* Ni$_3$PdAl$_4$Pb$_4$ (space group P$\bar{4}$3m, no. 215): r2SCAN (remark: doubtful) ΔE$_{mix}$ vs. F$\bar{4}$3m NiAlPb and F$\bar{4}$3m PdAlPb 3.352 meV/atom